First-principles data

transition-state theory with Eckart tunneling on r2SCAN-D4//ωB97X-D3(BJ) predicts that the gas-phase protolysis Ir(EtCp)(cod) + N2H4 → Ir(NH2NH)(cod) + EtCpH (EtCpH: 1-ethylcyclopentadiene, cod: 1,5-cyclooctadiene) (remark: the same calculation in ωB97M-V missed its lab check on rates) has a log10 of the rate constant in cm³ molecule⁻¹ s⁻¹ (100 °C, high-pressure limit) of -27.2, a log10 of the rate constant in cm³ molecule⁻¹ s⁻¹ (200 °C, high-pressure limit) of -24.6, a log10 of the rate constant in cm³ molecule⁻¹ s⁻¹ (300 °C, high-pressure limit) of -22.8 and a log10 of the rate constant in cm³ molecule⁻¹ s⁻¹ (400 °C, high-pressure limit) of -21.6.
r2SCAN+rVV10 predicts that one H2 molecule in a-SiC:H (42 at.% H, Si40C44H60) (at one cell's lowest site, centred 2.37 Å from the nearest atom of the undisturbed glass, closest contact H to H 2.11 Å) (remark: not checked against measurements; the glass is a bond-switching model) has a solution energy (from the free gas, negative if bound) of -0.08 eV and a zero-point correction to the solution energy of 0.08 eV.
PBEsol on rescaled r2SCAN geometries gives Mo [Im-3m] a bulk density of states at the Fermi level of 0.584 states/(eV atom).
r2SCAN+rVV10 on rescaled rev-vdW-DF2 geometries predicts that the Mg_Pt defect 4.0 Å beneath the Si-terminated (011) surface of PtSi (axes b < a < c) (remark: the same calculation in rev-vdW-DF2 missed its lab check on pure metals) has a substitution energy (Mg taken from solid Mg, Pt returned to solid Pt) of 1.76 eV.
HSE06 (relaxed in HSE06) predicts that interstitial H in amorphous In-Zn oxide (In:Zn = 1:3) (remark: a learned potential made the glass; not checked against measurements; the RPA puts such levels lower in energy) has a standard deviation over samples of the transition level (+1/-1, between each charge's most stable site, counting only the hydride at -1) of 0.10 eV.
LAK with a full core hole on r2SCAN geometries gives an O atom (neighbours In at 2.10 Å (which has 5 O), In at 2.10 Å (5 O), In at 2.19 Å (5 O), In at 2.60 Å (6 O)) in amorphous In-Ga-Zn oxide (In:Ga:Zn = 5:1:6) (defect-free, quenched sample 1, 1 eV broadening, energy scale calibrated to ZnO's measured peak) (remark: not checked against measurements; a learned potential made the glass) a peak cross-section of the O K-edge absorption (1st of 4 peaks) of 1.11 Mb, a peak cross-section of the O K-edge absorption (2nd of 4 peaks) of 0.80 Mb, a peak cross-section of the O K-edge absorption (3rd of 4 peaks) of 0.78 Mb and a peak cross-section of the O K-edge absorption (4th of 4 peaks) of 0.47 Mb.
r2SCAN+rVV10 predicts that a free-standing (111) film of 5 cation layers cut from monoclinic (P21/c) HfO2 (with 6 H2O taken up on each face per 49 Å² cell) (remark: not checked against measurements) has an energy relative to the bulk monoclinic (P21/c) phase and free H2O at 0 K of -203.1 meV per cation.
DD-r2SCAN predicts that the carbon interstitial (C_i) in beta-silicon nitride (net spin 1 μB at charge -1 and 0 μB at charge -2, in a metastable form at charge -2) (remark: one vibration describes it poorly; from an extrapolated curve; such barriers missed their lab check, and real ones can be far lower) has a classical capture barrier from the configuration-coordinate curves (hole capture at charge -2) of 2.37 eV.
ωB97X-D3(BJ) gives the transition state of the gas-phase reaction Hf(CH3)2Cp2 + C6H5OH → Hf(OC6H5)(CH3)2Cp + CpH (singlet path; second reactant: a molecular model of a phenolic hydroxyl; surface modeled: an oxidised carbon mask, or a resist) a magnitude of the imaginary frequency of 1242 cm-1 and a total Hirshfeld charge on the first reactant's atoms of -0.01 e.
ωB97X-D3(BJ) predicts that gaseous BClI2⁺ (doublet, rearranged, cation of: chlorodiiodoborane) has a zero-point energy of 0.161 eV.
r2SCAN+rVV10 predicts that one Xe atom in amorphous Si4O5N2 (at one cell's lowest site, centred 2.12 Å from the nearest atom of the undisturbed glass, closest contact Xe to O 3.06 Å, at rest) (remark: a learned potential made the glass; bonds of the glass change) has a harmonic wavenumber of the guest with the glass held still (highest mode) of 100 cm-1, a harmonic wavenumber of the guest with the glass held still (2nd highest mode) of 60 cm-1 and a harmonic wavenumber of the guest with the glass held still (3rd highest mode) of 40 cm-1.
rev-vdW-DF2 gives the reaction SiFCH3* → SiCH3* + F* on Si-terminated hexagonal MoSi2(10-11) a Si-F distance in the transition state (breaking bond) of 1.80 Å, a magnitude of the transition state's imaginary frequency (rigid slab) of 78 cm-1, a net Bader charge on the adsorbate in the transition state of -0.28 e and a zero-point correction to the forward barrier of -0.02 eV.